1. Ta3As5 (Pmmm), at 4 GPa: r2SCAN meta-GGA longest distance from Ta to its first shell of neighbours 2.833 Å, change in volume -2.520 %
2. TaNbO<sub>5</sub> (Pmm2, #25), -1% uniaxial strain parallel to [001]: GGA-PBE longest distance from Ta to its first shell of neighbours 2.222 Å, mean transverse strain 0.163 %
3. Ta2O5 (C2/m), -1% biaxial strain in the (001) plane: DFT-LDA longest distance from Ta to its first shell of neighbours 2.136 Å, strain normal to the (001) plane 1.159 %
4. TaNb<sub>2</sub>C<sub>3</sub> (Immm, #71): DFT-LDA longest distance from Ta to its first shell of neighbours 2.211 Å
5. TaVMoO8 (Cm), -1.5% biaxial strain in the (010) plane: GGA-PBEsol longest distance from Ta to its first shell of neighbours 2.058 Å, strain normal to the (010) plane 0.823 %
6. Ta2W3Ge2Si8 (Fmm2), +3% biaxial strain in the (001) plane: r2SCAN meta-GGA longest distance from Ta to its first shell of neighbours 2.741 Å, strain normal to the (001) plane -1.014 %
7. Ta2Mo2Co11Ni (Amm2), -1.5% biaxial strain in the (001) plane: GGA-PBEsol longest distance from Ta to its first shell of neighbours 2.549 Å, strain normal to the (001) plane 1.212 %
8. Ta<sub>4</sub>Nb<sub>4</sub>As<sub>3</sub>P<sub>5</sub> (Pm, #6), -0.8% uniaxial strain parallel to [100]: GGA-PBE longest distance from Ta to its first shell of neighbours 2.631 Å, mean transverse strain 0.264 %
9. aluminum tantalate (C2/m, #12), -2.25% uniaxial strain parallel to [010]: r2SCAN meta-GGA longest distance from Ta to its first shell of neighbours 2.288 Å, mean transverse strain 0.611 %
10. TaPtS4 (P2/m), at 3 GPa: PBE+D3(BJ) longest distance from Ta to its first shell of neighbours 2.468 Å, change in volume -6.011 %
11. TiTaSi<sub>4</sub> (F222, #22), -1.6% uniaxial strain parallel to [100]: GGA-PBE longest distance from Ta to its first shell of neighbours 2.833 Å, mean transverse strain 0.260 %
12. Ta<sub>6</sub>O<sub>13</sub> (C2/m, #12), +0.8% equibiaxial strain in (001): GGA-PBE longest distance from Ta to its first shell of neighbours 2.179 Å, strain normal to the (001) plane -0.393 %
13. Ta2CrC3 (Immm): GGA-PBEsol longest distance from Ta to its first shell of neighbours 2.229 Å
14. ScTaAl<sub>2</sub> (Pmn2<sub>1</sub>, #31), +1% equibiaxial strain in (001): GGA-PBEsol longest distance from Ta to its first shell of neighbours 2.959 Å, strain normal to the (001) plane -0.983 %
15. CuTaS<sub>3</sub> (Pnma, #62), +2% equibiaxial strain in (001): GGA-PBEsol longest distance from Ta to its first shell of neighbours 2.774 Å, strain normal to the (001) plane -1.524 %
16. Ta<sub>3</sub>VO<sub>10</sub> (Pm, #6), +2.4% equibiaxial strain in (001): DFT-LDA longest distance from Ta to its first shell of neighbours 2.180 Å, strain normal to the (001) plane -1.804 %
17. Ta<sub>5</sub>NbN<sub>3</sub> (Cm, #8), +2% equibiaxial strain in (001): r2SCAN meta-GGA longest distance from Ta to its first shell of neighbours 2.185 Å, strain normal to the (001) plane -1.601 %
18. ZrTa7C8 (P2/m), at 2.5 GPa: r2SCAN meta-GGA longest distance from Ta to its first shell of neighbours 2.248 Å, change in volume -0.761 %
19. HfTa<sub>2</sub>C<sub>3</sub> (Immm, #71), -1% equibiaxial strain in (001): DFT-LDA longest distance from Ta to its first shell of neighbours 2.216 Å, strain normal to the (001) plane 0.573 %
20. TaNb<sub>2</sub>CN<sub>2</sub> (Immm, #71), +1.5% equibiaxial strain in (001): GGA-PBEsol longest distance from Ta to its first shell of neighbours 2.232 Å, strain normal to the (001) plane -1.118 %
21. Ta<sub>3</sub>Ir<sub>2</sub>Co<sub>6</sub>Al (Cm, #8), at 6 GPa: GGA-PBEsol longest distance from Ta to its first shell of neighbours 3.149 Å, change in volume -2.112 %
22. Ta<sub>3</sub>Mo<sub>5</sub> (Pmmm, #47), +3% equibiaxial strain in (010): r2SCAN meta-GGA longest distance from Ta to its first shell of neighbours 3.304 Å, strain normal to the (010) plane -2.858 %
23. Ba<sub>2</sub>LaTaO<sub>6</sub> (C2/m, #12), +2% equibiaxial strain in (001): GGA-PBEsol longest distance from Ta to its first shell of neighbours 2.012 Å, strain normal to the (001) plane -1.974 %
24. TaNb<sub>3</sub>As<sub>2</sub>P<sub>2</sub> (Cm, #8), +2% equibiaxial strain in (001): r2SCAN meta-GGA longest distance from Ta to its first shell of neighbours 2.625 Å, strain normal to the (001) plane -1.641 %
25. TaRuSi (Ima2, #46), -1% equibiaxial strain in (001): r2SCAN meta-GGA longest distance from Ta to its first shell of neighbours 2.839 Å, strain normal to the (001) plane 0.956 %
26. Ta<sub>2</sub>Mo<sub>3</sub>Co<sub>3</sub> (Amm2, #38), at 6 GPa: GGA-PBE longest distance from Ta to its first shell of neighbours 3.103 Å, change in volume -2.531 %
27. TiTaCoAl<sub>3</sub> (Amm2, #38), +0.75% equibiaxial strain in (010): r2SCAN meta-GGA longest distance from Ta to its first shell of neighbours 3.004 Å, strain normal to the (010) plane -0.717 %
28. TaW<sub>6</sub> (Fmmm, #69): GGA-PBE longest distance from Ta to its first shell of neighbours 2.817 Å
29. M'-type yttrium tantalate, -0.5% equibiaxial strain in (100): GGA-PBEsol longest distance from Ta to its first shell of neighbours 2.194 Å, strain normal to the (100) plane 0.338 %
30. ZrTi<sub>2</sub>TaVN<sub>5</sub> (Imm2, #44), -4.5% uniaxial strain parallel to [001]: GGA-PBE longest distance from Ta to its first shell of neighbours 2.186 Å, mean transverse strain 1.338 %
31. ordered Ta<sub>0.5</sub>Nb<sub>0.5</sub>N (Pmm2, #25), +1% equibiaxial strain in (001): GGA-PBEsol longest distance from Ta to its first shell of neighbours 2.228 Å, strain normal to the (001) plane -0.556 %
32. ScTaH<sub>2</sub> (Pmmm, #47), +0.75% equibiaxial strain in (001): GGA-PBEsol longest distance from Ta to its first shell of neighbours 1.904 Å, strain normal to the (001) plane -0.647 %